Computed values

## electron-impact cracking of SiBr<sub>2</sub>I<sub>2</sub> gas to SiBrI<sub>2</sub>⁺ + Br + 2e⁻
B2GP-PLYP-D3(BJ)//ωB97X-D3(BJ) results
remark: not checked against measurements
0 K thermochemical threshold energy: 10.87 eV

## amorphous indium-zinc oxide (1:1 In:Zn), O atom (bonded to 1 In and 3 Zn; 2.89 Å from the defect) at an O vacancy (charge +2; the missing O was bonded to 1 In and 3 Zn; nearest metals Zn at 2.3 Å, Zn at 2.3 Å, Zn at 2.5 Å, In at 2.5 Å and Zn at 3.0 Å)
DFT (r2SCAN) results
remark: such values missed their lab check; a learned potential made the glass
¹⁷O quadrupole coupling constant (C_Q): 2.21 MHz
electric field gradient asymmetry parameter: 0.89

## a 2-atom Ti cluster on bare NiSi(010), in the setting Pnma, whose b is the shortest axis, lowest form found, including any reaction with the surface
r2SCAN+rVV10 results
remark: this method missed its lab check; may include a change of the surface itself; it reacts with the surface, and a lower structure may well be missing; the thin slab distorts; the surface is metastable, as it has a lower form
energy gain per atom on clustering of isolated adatoms (positive if clustering is favourable): 0.07 eV
ΔE per atom relative to bulk metal: -0.71 eV
average energy per atom needed to remove all atoms of the cluster from the surface to vacuum as free atoms: 5.59 eV

## Si(100)-(2×1):H with H–Si–Si–H dimers, surface Si atom (bonded to 3 Si, and to B of the adsorbate; level with the adsorbate-free surface's top heavy atom) beside the adsorbed product of the step Si-H* + BCl3 → Si-BCl2* + HCl, 0.85 nm⁻² coverage
r2SCAN ΔSCF on r2SCAN+rVV10 geometries results
remark: its lab check passed, but had no case like this; the product may have lower forms
binding energy E<sub>b</sub> of the silicon 2p3/2 level with respect to the vacuum level of the surface without adsorbates (calibrated to one measured line): 103.91 eV
Si 2p3/2 binding energy shift relative to the substrate peak: 0.06 eV
ΔBE_initial(Si 2p3/2) vs. substrate peak: -0.13 eV
final-state contribution to the Si 2p3/2 core-level shift relative to the substrate peak: 0.19 eV

## gaseous Al(NEt2), name: (diethylamido)aluminium
ωB97M-V//ωB97X-D3(BJ) results
remark: not checked against measurements
adiabatic IP: 7.67 eV

## the reaction N2H4* → NH2NH* + H* on Ru(0001) precovered with 1.3 (EtCp) per nm², 1.59 nm² cell
optB88-vdW//rev-vdW-DF2 results
remark: the same calculation in rev-vdW-DF2 missed its lab check on clean surfaces' barriers
activation barrier relative to the adsorbed reactant: 0.90 eV
reverse E<sub>a</sub> relative to isolated adsorbed products: 1.58 eV

## B3 aluminium antimonide, point defect H<sub>i</sub>
DD-RSH-CAM results
remark: spin-orbit coupling matters here, and is left out; this method missed its lab check
ε(-/+) − E<sub>v</sub>: 0.67 eV
E<sub>c</sub> − ε(-/+): 1.12 eV

## amorphous Ga-Zn oxide (Ga:Zn = 1:2), H atom (neighbours Ga at 1.55 Å (which has 3 O); nearest O at 2.65 and 2.65 Å) at an O vacancy holding one H (charge +1; as H on metal; the missing O was bonded to 2 Ga and 1 Zn; nearest metals Ga at 1.7 Å, Zn at 2.9 Å, Ga at 3.0 Å, Zn at 3.4 Å and Zn at 3.4 Å)
HSE06 on r2SCAN geometries results
remark: such values missed their lab check, which had only other elements; a learned potential made the glass
nuclear quadrupole coupling constant C_Q of ²H: 0.076 MHz
electric field gradient asymmetry parameter: 0.01

## interstitial hydrogen in amorphous indium gallium zinc oxide (In:Ga:Zn = 2:3:1), structure 7, 174 atoms per cell
r2SCAN + transition-state theory results
remark: a learned potential made the glass; not checked against measurements
H/D diffusivity ratio, D<sub>H</sub>/D<sub>D</sub>, at 100 °C: 1.8
H/D diffusivity ratio, D<sub>H</sub>/D<sub>D</sub>, at 200 °C: 1.6
H/D diffusivity ratio, D<sub>H</sub>/D<sub>D</sub>, at 300 °C: 1.5
H/D diffusivity ratio, D<sub>H</sub>/D<sub>D</sub>, at 400 °C: 1.4

## 2H-aluminium nitride, point defect Si<sub>N</sub>, spin state with total moment 3 μB for defect charge +2 and 2 μB for defect charge +1
r2SCAN + one-dimensional multiphonon theory with HSE06 coupling results
remark: the spin is unsure; such values missed their lab check badly, and real capture can be far faster
direct MPE hole capture cross section at room temperature (initial charge +1): 2.2e-20 cm²

## Ti-adsorbed bcc Mo(100), 1 Ti atom per simulation cell, in-plane cell area 159 Å²
PBEsol + Boltzmann transport results
remark: the same calculation in r2SCAN missed its lab check; the bare face reconstructs in this cell
non-specularity 1 − p of electron scattering (0 if specular): 0.696
surface-scattering contribution to the resistivity–thickness product per surface, thick-film limit: 8.53 μΩ cm nm
diffuse scattering cross-section per defect, σ<sub>diff</sub>: 11.6 Å²
Δ(ρt)/n<sub>d</sub> with n<sub>d</sub> in nm⁻² (clean surface as reference): 1.43 μΩ cm nm

## fourth transition state in the aqueous cleavage of the Si-N bond of Si(NH2)F2-N(SiH3)2 (a cluster model of silicon nitride) by OH⁻, 3 further explicit waters, etchant at 1 mol/L, associative path; at this point: H transfer
B3LYP-D4/C-PCM results
interatomic distance r(Si-N) for the bond to the departing group: 1.998 Å
imaginary frequency magnitude: 700 cm⁻¹

## a-InGaZnO<sub>4</sub> at a low density of 5.24 g/cm³, Zn atom (bonded to 4 O; 2.78 Å from the defect) at interstitial H (charge -1; as a hydroxyl; nearest metals Ga at 2.4 Å, Zn at 2.8 Å, In at 2.9 Å, Ga at 3.0 Å and Ga at 3.2 Å)
DFT (r2SCAN) results
remark: such values missed their lab check; a learned potential made the glass; it may ionize in a larger cell; metals trap two of the electrons, and in HSE06 such forms are almost never as stable as charge +1; includes a lasting rearrangement of the glass
⁶⁷Zn NQCC (C_Q): -32.9 MHz
electric field gradient asymmetry parameter: 0.44

## gaseous PtHMe3⁺, doublet, cation of: hydridotrimethylplatinum
ωB97X-D3(BJ) results
zero point energy (ZPE): 3.133 eV

## a-InGaZnO (In:Ga:Zn = 2:1:1), O atom (bonded to 1 In, 1 Ga and 1 Zn; 2.22 Å from the defect) at an O vacancy (charge +2; the missing O was bonded to 3 In and 1 Zn; nearest metals Zn at 2.1 Å, In at 2.2 Å, In at 2.8 Å, In at 2.9 Å and Ga at 3.1 Å)
LAK on r2SCAN geometries results
remark: such values missed their lab check; a learned potential made the glass; includes a lasting rearrangement of the glass
¹⁷O quadrupole coupling constant (C_Q): 3.62 MHz

## amorphous indium-zinc oxide (5:1 In:Zn), In atom (bonded to 5 O; 3.26 Å from the defect) at interstitial H (charge +1; as a hydroxyl; nearest metals Zn at 2.6 Å, In at 2.7 Å, Zn at 2.8 Å, In at 2.9 Å and In at 3.2 Å)
HSE06 on r2SCAN geometries results
remark: such values missed their lab check, which had only other elements; a learned potential made the glass
quadrupole coupling constant C_Q of ¹¹⁵In: -272 MHz